Within r²SCAN, BaMg9Al3 (C2/m) is found to have a DOS(EF) of 0.33 per eV per atom.
Hf3FeCo8 (R3m) was studied in r²SCAN, where its DOS(EF) equals 0.65 per eV per atom.
BiIn2Sr5 (I4/mcm) was studied in r²SCAN, where its DOS(EF) equals 0.42 per eV per atom.
FeSiTi (P-62m) was studied in r²SCAN, where its DOS(EF) equals 0.45 per eV per atom.
Ca3ScSe4 (P4/mmm) was studied in r²SCAN, where its DOS(EF) equals 0.28 per eV per atom.
Bi2InPd8 (Immm) was studied in r²SCAN, where its DOS(EF) equals 0.33 per eV per atom.
Ge3La3Ni2 (Cmcm) was studied in r²SCAN, where its DOS(EF) equals 0.46 per eV per atom.
PtRh2Zn3Zr3 (P-62m) was studied in r²SCAN, where its DOS(EF) equals 0.70 per eV per atom.
Within r2SCAN+rVV10, Ni2MnSe3 (P21/m) is found to have a DOS(EF) of 0.53 per eV per atom.
Within r²SCAN, Sc3CuS (Cmcm) is found to have a DOS(EF) of 0.57 per eV per atom.
B2CoSc (Pnma) was studied in r²SCAN, where its DOS(EF) equals 0.21 per eV per atom.
C6Mn21V2 (P1) was studied in r²SCAN, where its DOS(EF) equals 0.49 per eV per atom.